DFT results

Compound  Symmetry  Case  Functional  Remark  Formation energy [eV per atom]  lab value
Ba2RhCrO5  Fmmm  -  PBE+U  -  -2.2  -
CaSrTi2O6  Pmm2  -  PBE  -  -3.1  -
Sr2FeWO6  P21/c  -  PBE+U  -  -2.7  -
TiSiO4  I41md  -  MACE-MPA-0 (machine-learned potential)  -  -2.9  -
CaSnSe2Te  -  sheet  PET-OMat-S (machine-learned potential)  doubtful: it includes the strain energy of another functional's geometry  -0.7  -
SiS2  P63/mmc  -  PBE+D3  -  -0.2  SiS2 (Ibam): formation enthalpy -250.6 kJ/mol (298 K)
Zr2OsCo3  R-3m  -  PBEsol  doubtful: it includes the strain energy of another functional's geometry  -0.3  -
4H-SiC  -  P63mc symmetry prior to optimization  r2SCAN+D4  -  -0.4  formation enthalpy -66.6 kJ/mol (4H)
Ba2ZrSnO6  P4/mmm  -  WC  doubtful: it includes the strain energy of another functional's geometry  -2.8  -
tetragonal LiYO2  -  -  MACE-MPA-0+D3(BJ) (machine-learned potential)  -  -3.1  -
Pb2SSe  Fd-3m  -  PET-MAD-S 1.6 (machine-learned potential)  -  -0.7  -
Th2InH4  I4/mcm  -  PBEsol  -  -0.6  -
ScNbN2Cl2  P-6m2  -  rev-vdW-DF2  -  -1.1  -
Ba2SrTi3O9  Pmm2  -  PBE  -  -3.1  -
CsCl-type AuZn  -  -  PBEsol  -  -0.2  formation enthalpy -46.1 kJ/mol (298 K)
TaSi4C5  P3m1  -  PET-OMat-S (machine-learned potential)  -  -0.1  -
CaTiCl5  C2/c  -  PBE  doubtful: it includes the strain energy of another functional's geometry  -1.9  -
Sr2AlVO6  Fm-3m  -  TPSS  doubtful: it includes the strain energy of another functional's geometry  -2.9  -
spinel Ga2ZnO4  Fd-3m  -  LDA  doubtful: it includes the strain energy of another functional's geometry  -2.0  -
SrAl2NbO6  R32  -  r2SCAN  -  -2.9  -
TaNb3As2N2  Pmm2  -  r2SCAN  -  -0.7  -
ScAlO3  C2/c  -  r2SCAN  -  -3.5  -
LiMnPO4  R-3  -  PBE  not the ground state  -2.1  -
InAuSb2  P3m1  -  LAK  -  -0.1  -